Simulation summary

LAK on r2SCAN geometries predicts that an O atom (bonded to 1 In and 2 Ga; 4.00 Å from the defect) at an O vacancy (charge 0; the missing O was bonded to 3 Ga; nearest metals Ga at 1.4 Å, Ga at 1.7 Å, Ga at 2.1 Å, Ga at 3.1 Å and Ga at 3.6 Å) in amorphous In-Ga oxide (In:Ga = 1:5) (remark: such values missed their lab check; a learned potential made the glass) has a quadrupole coupling C_Q of ¹⁷O of 4.49 MHz. r2SCAN gives an O atom (bonded to 3 In and 1 Ga at 1.90 to 2.52 Å) in amorphous In-Ga mixed oxide with a molar In-to-Ga ratio of 2:1 (sample 7, generated by quenching, no defect introduced) (remark: such values missed their lab check; a learned potential made the glass; the sign means little, as η is near 1) a quadrupole coupling C_Q of ¹⁷O of 3.18 MHz and a field-gradient asymmetry η of 0.94. LAK on r2SCAN geometries gives an O atom (bonded to 3 In and 1 Ga; 2.67 Å from the defect) at an O vacancy holding one H (charge +1; as H on metal; the missing O was bonded to 2 In and 2 Ga; nearest metals Ga at 1.9 Å, In at 2.3 Å, Ga at 2.5 Å, In at 2.8 Å and Ga at 3.6 Å) in amorphous 2:3:1 indium-gallium-zinc oxide (remark: such values missed their lab check; a learned potential made the glass) a quadrupole coupling C_Q of ¹⁷O of -1.54 MHz. r2SCAN predicts that an O atom (bonded to 2 In and 1 Ga at 1.83 to 2.18 Å) in amorphous 3:2:1 indium-gallium-zinc oxide (sample 3, generated by quenching, no defect introduced) (remark: such values missed their lab check; a learned potential made the glass) has a quadrupole coupling C_Q of ¹⁷O of 4.44 MHz and a field-gradient asymmetry η of 0.86. HSE06 on r2SCAN geometries predicts that an O atom (bonded to 2 In and 2 Ga at 1.88 to 2.38 Å) in amorphous In-Ga mixed oxide with a molar In-to-Ga ratio of 3:1 (sample 5, generated by quenching, no defect introduced) (remark: such values missed their lab check; a learned potential made the glass) has a quadrupole coupling C_Q of ¹⁷O of 2.96 MHz. r2SCAN predicts that an O atom (bonded to 2 In and 2 Ga; 2.81 Å from the defect) at an O vacancy holding one H (charge -1; as H on metal; the missing O was bonded to 2 In and 1 Ga; nearest metals Ga at 1.5 Å, In at 1.8 Å, In at 2.3 Å, Ga at 3.0 Å and Ga at 3.3 Å) in amorphous In-Ga mixed oxide with a molar In-to-Ga ratio of 1:1 (remark: such values missed their lab check; a learned potential made the glass; it may ionize in a larger cell; metals trap two of the electrons, and in HSE06 such forms are almost never as stable as charge +1) has a quadrupole coupling C_Q of ¹⁷O of 4.23 MHz and a field-gradient asymmetry η of 0.28. r2SCAN predicts that an O atom (bonded to 4 In at 2.10 to 2.19 Å) in amorphous In2O3 (sample 7, generated by quenching, no defect introduced) (remark: such values missed their lab check; a learned potential made the glass) has a quadrupole coupling C_Q of ¹⁷O of -1.60 MHz and a field-gradient asymmetry η of 0.47. HSE06 on r2SCAN geometries predicts that an O atom (bonded to 1 Ga and 3 Zn; 2.58 Å from the defect) at interstitial H (charge -1; as H on metal; nearest metals Zn at 1.7 Å, Zn at 1.7 Å, Ga at 2.6 Å, Ga at 3.0 Å and Zn at 3.6 Å) in amorphous 1:3:2 indium-gallium-zinc oxide (remark: such values missed their lab check; a learned potential made the glass; usually not the lowest form at this charge) has a quadrupole coupling C_Q of ¹⁷O of 2.57 MHz. r2SCAN predicts that an O atom (bonded to 3 In; to 4 In without the defect; 3.20 Å from the defect) at an O vacancy holding two H (charge +2; as one H on metal and a hydroxyl; the missing O was bonded to 3 In; nearest metals In at 2.1 Å, In at 2.1 Å, In at 2.2 Å, In at 3.0 Å and In at 3.5 Å) in amorphous 4:1:1 indium-gallium-zinc oxide (remark: such values missed their lab check; a learned potential made the glass; the structure isn't a minimum in HSE06) has a quadrupole coupling C_Q of ¹⁷O of 3.79 MHz and a field-gradient asymmetry η of 0.88. r2SCAN predicts that an O atom (bonded to 2 Ga and 1 Zn; 2.72 Å from the defect) at an O vacancy with one H 2.1 Å away (charge +1; as H on metal; the missing O was bonded to 3 Ga; the metals nearest to the vacant site are Ga at 1.9 Å, Ga at 2.2 Å, Ga at 2.4 Å, Zn at 2.6 Å and Zn at 2.7 Å) in amorphous Ga-Zn oxide (Ga:Zn = 1:2) (remark: such values missed their lab check; a learned potential made the glass; the sign means little, as η is near 1) has a quadrupole coupling C_Q of ¹⁷O of 5.48 MHz and a field-gradient asymmetry η of 0.93. HSE06 on r2SCAN geometries predicts that an O atom (bonded to 2 In and 1 Ga; 2.35 Å from the defect) at interstitial H (charge +1; as a hydroxyl; nearest metals Ga at 2.4 Å, Zn at 2.5 Å, Ga at 3.2 Å, Ga at 3.3 Å and In at 3.4 Å) in melt-quenched amorphous InGaZnO4 (quench rate 270 K/ps) (remark: such values missed their lab check; a learned potential made the glass) has a quadrupole coupling C_Q of ¹⁷O of 4.77 MHz. HSE06 on r2SCAN geometries gives an O atom (bonded to 3 In; 3.75 Å from the defect) at two interstitial H from a split H2 (charge 0; as one H on metal and a hydroxyl; the metals nearest to either H are Zn at 1.6 Å, Zn at 1.7 Å, In at 2.6 Å, Zn at 2.6 Å and In at 2.6 Å) in amorphous In-Zn mixed oxide with a molar In-to-Zn ratio of 2:1 (remark: such values missed their lab check; a learned potential made the glass) a quadrupole coupling C_Q of ¹⁷O of 2.62 MHz. LAK on r2SCAN geometries gives an O atom (bonded to 1 In, 1 Ga and 1 Zn; to 2 In and 2 Zn without the defect; 2.69 Å from the defect) at an O vacancy (charge +2; the missing O was bonded to 1 Ga and 2 Zn; nearest metals Zn at 2.0 Å, Ga at 2.4 Å, Zn at 2.7 Å, Zn at 2.8 Å and Ga at 3.3 Å) in amorphous 2:1:3 indium-gallium-zinc oxide (remark: such values missed their lab check; a learned potential made the glass; includes a lasting rearrangement of the glass) a quadrupole coupling C_Q of ¹⁷O of 4.17 MHz. r2SCAN gives an O atom (bonded to 4 Zn at 1.96 to 2.13 Å) in amorphous 1:1:4 indium-gallium-zinc oxide (sample 5, generated by quenching, no defect introduced) (remark: such values missed their lab check; a learned potential made the glass) a quadrupole coupling C_Q of ¹⁷O of 3.37 MHz and a field-gradient asymmetry η of 0.53. r2SCAN predicts that an O atom (bonded to 1 In and 3 Zn; 2.85 Å from the defect) at an O vacancy holding one H (charge -1; as H on metal; the missing O was bonded to 1 In and 3 Zn; nearest metals Zn at 1.9 Å, Zn at 2.1 Å, Zn at 2.1 Å, In at 2.2 Å and Zn at 3.1 Å) in amorphous In-Zn mixed oxide with a molar In-to-Zn ratio of 1:3 (remark: such values missed their lab check; a learned potential made the glass; it may ionize in a larger cell; metals trap two of the electrons, and in HSE06 such forms are almost never as stable as charge +1) has a quadrupole coupling C_Q of ¹⁷O of 2.54 MHz and a field-gradient asymmetry η of 0.19. r2SCAN gives an O atom (bonded to 3 Ga and 1 Zn; 3.23 Å from the defect) at interstitial H (charge +1; as a hydroxyl; nearest metals Ga at 2.3 Å, Ga at 2.8 Å, Ga at 2.9 Å, Zn at 2.9 Å and Ga at 3.1 Å) in amorphous Ga-Zn oxide (Ga:Zn = 5:1) (remark: such values missed their lab check; a learned potential made the glass) a quadrupole coupling C_Q of ¹⁷O of -2.38 MHz and a field-gradient asymmetry η of 0.45. LAK on r2SCAN geometries gives an O atom (bonded to 4 Zn; 2.49 Å from the defect) at an O vacancy with one H 2.5 Å away (charge -1; as H on metal; the missing O was bonded to 1 Ga and 2 Zn; the metals nearest to the vacant site are Zn at 1.3 Å, Ga at 1.7 Å, Ga at 2.8 Å, Zn at 2.9 Å and Zn at 3.4 Å) in amorphous 1:3:6 indium-gallium-zinc oxide (remark: such values missed their lab check; a learned potential made the glass; metals trap two of the electrons, and in HSE06 such forms are almost never as stable as charge +1) a quadrupole coupling C_Q of ¹⁷O of 2.04 MHz. r2SCAN gives an O atom (bonded to 2 Ga and 1 Zn at 1.85 to 1.98 Å) in amorphous Ga-Zn mixed oxide with a molar Ga-to-Zn ratio of 1:1 (sample 7, generated by quenching, no defect introduced) (remark: such values missed their lab check; a learned potential made the glass) a quadrupole coupling C_Q of ¹⁷O of 5.68 MHz and a field-gradient asymmetry η of 0.18. HSE06 on r2SCAN geometries gives an O atom (bonded to 1 In, 1 Ga and 1 Zn; 2.46 Å from the defect) at interstitial H (charge +1; as a hydroxyl; nearest metals Zn at 2.3 Å, Ga at 2.5 Å, Zn at 2.5 Å, In at 2.7 Å and Ga at 2.9 Å) in amorphous In-Ga-Zn oxide (In:Ga:Zn = 2:1:2) (remark: such values missed their lab check; a learned potential made the glass) a quadrupole coupling C_Q of ¹⁷O of 5.60 MHz. r2SCAN predicts that an O atom (bonded to 2 In and 2 Ga at 1.85 to 2.33 Å) in amorphous In-Ga-Zn oxide (In:Ga:Zn = 3:1:1) (defect-free, quenched sample 8) (remark: such values missed their lab check; a learned potential made the glass) has a quadrupole coupling C_Q of ¹⁷O of 1.98 MHz and a field-gradient asymmetry η of 0.61. LAK on r2SCAN geometries predicts that an O atom (bonded to 1 In, 1 Ga and 1 Zn; 2.81 Å from the defect) at an O vacancy holding one H (charge +1; as H on metal; the missing O was bonded to 2 Ga and 1 Zn; nearest metals Ga at 1.6 Å, Zn at 2.6 Å, Ga at 2.7 Å, Ga at 2.9 Å and Ga at 3.1 Å) in amorphous 1:2:1 indium-gallium-zinc oxide (remark: such values missed their lab check; a learned potential made the glass) has a quadrupole coupling C_Q of ¹⁷O of 4.70 MHz. r2SCAN gives an O atom (bonded to 1 In and 3 Zn; 3.57 Å from the defect) at interstitial H (charge +1; as a hydroxyl; nearest metals In at 2.4 Å, In at 2.4 Å, Ga at 2.4 Å, Zn at 2.6 Å and Zn at 3.2 Å) in amorphous 3:1:2 indium-gallium-zinc oxide (remark: such values missed their lab check; a learned potential made the glass) a quadrupole coupling C_Q of ¹⁷O of -2.72 MHz and a field-gradient asymmetry η of 0.66. HSE06 on r2SCAN geometries gives an O atom (bonded to 1 In and 2 Ga at 1.80 to 2.20 Å) in amorphous In-Ga-Zn oxide (In:Ga:Zn = 2:1:1) (defect-free, quenched sample 8) (remark: such values missed their lab check; a learned potential made the glass; the sign means little, as η is near 1) a quadrupole coupling C_Q of ¹⁷O of 4.95 MHz. r2SCAN predicts that an O atom (bonded to 2 In and 1 Zn; 3.07 Å from the defect) at an O vacancy (charge 0; the missing O was bonded to 3 In; nearest metals In at 1.6 Å, In at 1.9 Å, In at 2.1 Å, In at 3.6 Å and In at 3.6 Å) in amorphous In-Zn oxide (In:Zn = 5:1) (remark: such values missed their lab check; a learned potential made the glass) has a quadrupole coupling C_Q of ¹⁷O of 2.25 MHz and a field-gradient asymmetry η of 0.57.